DFT results

LDA run on GaSn3 in Fm-3m, on the lattice of GaPb3 (remark: doubtful) finished: near-Fermi-level density of states (DOS, window half-width ≈ 0.2 eV) = 0.690 states/eV per atom, mean carrier speed at the Fermi energy = 8.986 10⁵ m/s
r²SCAN run on La2AgZnSb4 in P-4m2 finished: near-Fermi-level density of states (DOS, window half-width ≈ 0.2 eV) = 0.181 states/eV per atom
WC run on CoPt3GeSi3 in Pm finished: near-Fermi-level density of states (DOS, window half-width ≈ 0.2 eV) = 0.281 states/eV per atom
r²SCAN run on Nb4TiCN4 in R3m, at 7.5 GPa finished: near-Fermi-level density of states (DOS, window half-width ≈ 0.2 eV) = 0.413 states/eV per atom
GGA-PBEsol run on MoNi3Ge2Si2 in Pm finished: near-Fermi-level density of states (DOS, window half-width ≈ 0.2 eV) = 0.475 states/eV per atom
GGA-PBEsol run on Ti4CN3 in Pm-3m, at 10 GPa finished: near-Fermi-level density of states (DOS, window half-width ≈ 0.2 eV) = 0.349 states/eV per atom
r2SCAN+rVV10 run on Ti2CTe2 in I4/mmm finished: near-Fermi-level density of states (DOS, window half-width ≈ 0.2 eV) = 0.727 states/eV per atom
GGA-PBE run on GePb7 in P-43m finished: near-Fermi-level density of states (DOS, window half-width ≈ 0.2 eV) = 0.299 states/eV per atom
optB88-vdW run on MgGeSb2 in R-3m finished: near-Fermi-level density of states (DOS, window half-width ≈ 0.2 eV) = 0.582 states/eV per atom, mean carrier speed at the Fermi energy = 7.160 10⁵ m/s
PBEsol+SOC run on Ag2CuSn in Pmm2, at 20 GPa finished: near-Fermi-level density of states (DOS, window half-width ≈ 0.2 eV) = 0.234 states/eV per atom
LDA run on InHF in F-43m finished: near-Fermi-level density of states (DOS, window half-width ≈ 0.2 eV) = 0.517 states/eV per atom, mean carrier speed at the Fermi energy = 3.489 10⁵ m/s
r²SCAN run on Mg5Au in R32 finished: near-Fermi-level density of states (DOS, window half-width ≈ 0.2 eV) = 0.270 states/eV per atom
GGA-PBEsol run on Hf2ZrMoN4 in P2/m finished: near-Fermi-level density of states (DOS, window half-width ≈ 0.2 eV) = 0.268 states/eV per atom
GGA-PBE run on Fe5CoNi4 in P2/m, +1% biaxial strain in the (001) plane finished: near-Fermi-level density of states (DOS, window half-width ≈ 0.2 eV) = 0.726 states/eV per atom, spin polarization ratio near the Fermi energy = -50.38 %, maximum site-projected spin moment = 2.664 μB
WC run on half-Heusler IrMnSb in F-43m, +2.25% biaxial strain in the (111) plane, other dimensions held finished: near-Fermi-level density of states (DOS, window half-width ≈ 0.2 eV) = 0.512 states/eV per atom, mean carrier speed at the Fermi energy = 4.004 10⁵ m/s, spin polarization ratio near the Fermi energy = 45.80 %, maximum site-projected spin moment = 3.252 μB
r²SCAN run on NiRu in P4/mmm finished: near-Fermi-level density of states (DOS, window half-width ≈ 0.2 eV) = 1.190 states/eV per atom, mean carrier speed at the Fermi energy = 4.264 10⁵ m/s
GGA-PBEsol run on AlRe3 in R-3m finished: near-Fermi-level density of states (DOS, window half-width ≈ 0.2 eV) = 0.740 states/eV per atom, mean carrier speed at the Fermi energy = 4.670 10⁵ m/s
rev-vdW-DF2 run on WVSe2Te2 in P-6m2 finished: near-Fermi-level density of states (DOS, window half-width ≈ 0.2 eV) = 0.332 states/eV per atom, spin polarization ratio near the Fermi energy = -20.05 %, maximum site-projected spin moment = 0.803 μB
GGA-PBE run on TaMo3N4 in P2/m, +2.25% uniaxial strain along [001], other dimensions held finished: near-Fermi-level density of states (DOS, window half-width ≈ 0.2 eV) = 0.516 states/eV per atom, energy difference ΔE with respect to the unstrained lattice = 12.01 meV per atom, σ (uniaxial, tension positive) = 16.17 GPa
GGA-PBEsol run on Hf2TiN3 in Immm, +0.8% biaxial strain in the (001) plane finished: near-Fermi-level density of states (DOS, window half-width ≈ 0.2 eV) = 0.382 states/eV per atom
BLYP run on hexagonal close-packed lanthanum, +2.4% uniaxial strain along [11-20], other dimensions held finished: near-Fermi-level density of states (DOS, window half-width ≈ 0.2 eV) = 2.326 states/eV per atom, mean carrier speed at the Fermi energy = 2.862 10⁵ m/s, energy difference ΔE with respect to the unstrained lattice = 3.415 meV per atom, σ (uniaxial, tension positive) = 0.957 GPa
GGA-PBEsol run on Fe3PtNi4 in P4/mmm finished: near-Fermi-level density of states (DOS, window half-width ≈ 0.2 eV) = 0.761 states/eV per atom, spin polarization ratio near the Fermi energy = -55.15 %, maximum site-projected spin moment = 2.795 μB
GGA-PBEsol run on PtPdSn8 in C222, +2% uniaxial strain along [100], other dimensions held finished: near-Fermi-level density of states (DOS, window half-width ≈ 0.2 eV) = 0.344 states/eV per atom, energy difference ΔE with respect to the unstrained lattice = 2.903 meV per atom, σ (uniaxial, tension positive) = 2.326 GPa
PBE+D3(BJ) run on MoWP2Br2 in P-6m2 finished: near-Fermi-level density of states (DOS, window half-width ≈ 0.2 eV) = 0.918 states/eV per atom